Calculated properties

Within r2SCAN+D3(BJ)-ATM, KNaSb2O4 (C2) (remark: doubtful: it includes the strain energy of another functional's geometry) is found to have an energy of mixing from KSbO2 and NaSbO2 in the C2/c structure of 19.14 meV/atom.